According to B2GP-PLYP-D3(BJ)//ωB97X-D3(BJ), gaseous WCpH2 (name: (cyclopentadienyl)dihydridotungsten) (remark: a ground state's spin is unsure) has an electronic energy of the doublet relative to the quartet of -0.05 eV.
According to PBEsol, RhBe [No. 221] (r2SCAN structure) has a mean Fermi velocity of 8.02 ×10⁵ m/s.
At the r2SCAN+rVV10//rev-vdW-DF2 level, CO2 adsorbed on the Rh(211) surface precovered with 15.0 × 10^14 O atoms/cm² (1.07 nm² cell) (remark: the same calculation in rev-vdW-DF2 missed its lab check on clean surfaces; the surface itself rearranges; the search may have missed a lower arrangement of the layer; the slab's lower magnetic state isn't used) shows an adsorption energy (negative if bound) of -0.30 eV.
At the harmonic transition-state theory on rev-vdW-DF2 level, the SiCl2CH3* → CH3* + SiCl2* step on the Ni-terminated (100) facet of δ-Ni2Si, indexed with b < a < c (remark: this method missed its lab check on barriers) shows a log10 of the forward rate constant in s⁻¹ (200 °C) of 4.1, a log10 of the forward rate constant in s⁻¹ (300 °C) of 5.5, a log10 of the forward rate constant in s⁻¹ (400 °C) of 6.6 and a log10 of the backward rate constant in s⁻¹ (300 °C, per site at unit coverages) of 10.1.
According to HSE06 on r2SCAN geometries, an O atom (bonded to 3 In and 1 Zn; to 3 In without the defect; 3.49 Å from the defect) at an O vacancy holding one H (charge -1; as H on metal; the missing O was bonded to 2 In and 1 Ga; nearest metals Ga at 2.0 Å, In at 2.6 Å, In at 2.9 Å, Ga at 2.9 Å and Zn at 3.3 Å) in reduced-density amorphous InGaZnO4 (ρ = 5.53 g cm⁻³) (remark: such values missed their lab check; a learned potential made the glass; metals trap two of the electrons, and in HSE06 such forms are almost never as stable as charge +1) has a quadrupole coupling C_Q of ¹⁷O of 3.07 MHz.
At the unimolecular rate theory on PBE0-D3(BJ) level, gaseous AlH(CH3)2 (10 Pa in 100 Pa of N2) (remark: the same calculation in ωB97M-V missed its lab check on main-group rates; faster routes may be missing) shows a log10 of the total one-step unimolecular decomposition rate in s⁻¹ (100 °C) of -30.8, a log10 of the total one-step unimolecular decomposition rate in s⁻¹ (200 °C) of -19.9, a log10 of the total one-step unimolecular decomposition rate in s⁻¹ (300 °C) of -12.5, a log10 of the total one-step unimolecular decomposition rate in s⁻¹ (400 °C) of -7.8 and a temperature at which the total one-step unimolecular decomposition rate reaches 0.01 s⁻¹ of 600 °C.
At the binary-encounter-Bethe (BEB) theory on Hartree-Fock orbitals with an ωB97M-V threshold level, gaseous In(OH)2 (name: dihydroxoindium) (remark: not checked against measurements) shows an electron-impact ionization rate coefficient (Maxwellian electrons, kT = 2 eV) of 2e-16 m³/s, an electron-impact ionization rate coefficient (Maxwellian electrons, kT = 3 eV) of 1.4e-15 m³/s, an electron-impact ionization rate coefficient (Maxwellian electrons, kT = 5 eV) of 8.9e-15 m³/s and an electron-impact ionization rate coefficient (Maxwellian electrons, kT = 10 eV) of 4.6e-14 m³/s.
According to HSE06 on r2SCAN geometries, interstitial Cu at the single Shockley stacking fault (4,2) on (0001) in SiC [P63mc] (6H polytype, Zhdanov numbers counted towards the Si face, charge +1) (remark: not checked against measurements) has a segregation energy (on the lowest site in or beside the fault, negative if bound, from the side of the polar fault on which the guest's energy is lower) of -0.002 eV.
At the r2SCAN level, the Σ7 (111) twist grain boundary in fcc Ag (remark: not checked against measurements) shows a work of separation of 1.63 J/m².
At the ωB97M-V//ωB97X-D3(BJ) level, the GeH2⁺ (weakly bound adduct) + H⁻ channel in electron-impact dipolar dissociation of gas-phase GeH3 (remark: not checked against measurements) shows a thermochemical threshold energy at 0 K of 10.33 eV.
According to r2SCAN+rVV10, Sn on Hf's site in free-standing monolayer 1T-HfSe2 (remark: a lower bound, as the guest's own compounds aren't counted; not checked against measurements) has a formation energy when neutral (Hf-rich, with Sn from α-Sn) of 3.76 eV and a formation energy when neutral (Se-rich, with Sn from α-Sn) of -0.65 eV.
According to RPBE//rev-vdW-DF2, the reaction Ru(Me-amd)* → Ru* + Me-amd* on Ru/Si-terminated CsCl-type RuSi(110) (Me-amd: N,N'-dimethylacetamidinate) has an activation barrier from the adsorbed reactant of 0.99 eV.
According to r2SCAN, layered hexagonal phase of AlN with a gadolinium cation fraction of 4.17%, constrained to stay flat (stress-free, one quasi-random Al46Gd2N48 cell) (remark: not checked against measurements) has a lattice constant a of 3.324 Å and a lattice constant c of 4.211 Å.
According to scalar-relativistic r2SCAN, an isolated neutral He–Ru atom pair (lowest electronic state found, the interaction energy over the bare nuclei's repulsion) (remark: not checked against measurements) has a screening function (1.3 Å apart) of 0.00374, a screening function (1.4 Å apart) of 0.00265, a screening function (1.5 Å apart) of 0.00202, a screening function (1.6 Å apart) of 0.00171, a screening function (1.8 Å apart) of 0.00111 and a screening function (2 Å apart) of 0.000715.
At the HSE06 on r2SCAN+rVV10 geometries level, a freestanding ZrO2 membrane with (010) faces and 4 cation layers, derived from the polar oIII polymorph (Pca2_1) (polar axis c, with 2 H2O taken up on each face per 27 Å² cell) (remark: not checked against measurements; it may have no barrier to the lower form; sensitive to the arrangement of H; only metastable; the k-mesh can miss a band edge) shows an electron affinity (from the bulk band edge, mean of both faces) of 2.50 eV.
At the B2GP-PLYP-D3(BJ)//ωB97X-D3(BJ) level, the gas-phase dissociative ionization e⁻ + IrO2(OH)2 → IrO2(OH)⁺ + OH + 2 e⁻ (remark: not checked against measurements; spin-contaminated) shows a thermochemical threshold energy at 0 K of 12.31 eV.
According to LC-ωPBE-D3(BJ)/SMD//B3LYP-D4 with no outer waters, the aqueous conversion of [Sb(C2H4NO2)(OH)2(H2O)] (roughly square pyramidal, singlet, ligand bound by 1 amine N and 1 carboxyl O) to [Sb(C2H4NO2)(OH)2] (seesaw, singlet, ligand bound by 1 amine N and 1 carboxyl O) (balanced by liquid water; ligand, in any protonation state: glycinate) (remark: not checked against measurements) has a standard Gibbs energy change at 25 °C of -12.1 kJ/mol.
At the rev-vdW-DF2 level, substitutional Mo on one Si site 1.9 Å below the Si-terminated TaSi2(10-12) surface shows a height of Mo above the clean surface's top atoms of -1.96 Å, a displacement of Mo from the lattice site of 0.20 Å, a distance from Mo to the nearest Ta of 2.59 Å, a distance from Mo to the nearest Si of 2.62 Å, a Bader charge of Mo of -0.05 e and a largest displacement of a host atom of 0.18 Å.
At the PBEsol level, LuOs3B2 [P6/mmm] (r2SCAN structure) shows a mean Fermi velocity of 5.08 ×10⁵ m/s.
According to ωB97M-V//ωB97X-D3(BJ), loss of Br⁻ from gaseous AlHBr⁻ to give AlH (remark: not checked against measurements) has a dissociation energy at 0 K of 1.31 eV.
At the r2SCAN level, V_Si near the Si3N4/Si(001) interface (3.8 Å into the Si from interface 2, at a site bonded to 4 Si, Fermi level at the VBM of Si, against Si) (remark: one site in one model; includes a wider rearrangement of the stack; not checked against measurements) shows a formation energy (charge 0) of 3.10 eV, a formation energy (charge -1) of 3.57 eV and a formation energy (charge -2) of 4.59 eV.
At the r2SCAN level, CaAg2 [No. 74] (r2SCAN structure, axes a < b < c) shows a product ρλ of resistivity and mean free path (constant mean free path, along a) of 12.1 ×10⁻¹⁶ Ω m², a product ρλ of resistivity and mean free path (constant mean free path, along b) of 19.3 ×10⁻¹⁶ Ω m², a product ρλ of resistivity and mean free path (constant mean free path, along c) of 15.9 ×10⁻¹⁶ Ω m² and a product ρλ of resistivity and mean free path (constant mean free path, from the conductivity's mean over directions) of 15.2 ×10⁻¹⁶ Ω m².
At the r2SCAN-D4//PBE0-D3(BJ) level, the gas-phase reaction Ru(EtCp)(dmpd) + H2 → Ru(EtCp)H + Hdmpd (dmpd: 2,4-dimethylpentadienyl) (remark: not checked against measurements) shows a reaction enthalpy at 298 K of 281.4 kJ/mol.
At the r2SCAN+rVV10 level, (001)-oriented polar orthorhombic Hf0.5Zr0.5O2 (space group Pca2_1) between short-circuited titanium-terminated TiN(111) electrodes (8 cation planes thick, ordered alloy, rock-salt TiN strained to fit the film, abrupt single-domain model, polarization counted from cubic fluorite, with Ti in place of all the outermost cations at its top interface, polarized toward the top interface, planes counted from the interface that the polarization points away from) (remark: not checked against measurements; the film became distorted at an interface) shows a density of states at the Fermi level in cation plane 1 of 0.22 per eV per cation, a density of states at the Fermi level in cation plane 2 of 0.013 per eV per cation, a density of states at the Fermi level in cation plane 3 of 0.0018 per eV per cation, a density of states at the Fermi level in cation plane 4 of 0.00041 per eV per cation, a density of states at the Fermi level in cation plane 5 of 0.0016 per eV per cation and a density of states at the Fermi level in cation plane 6 of 0.029 per eV per cation.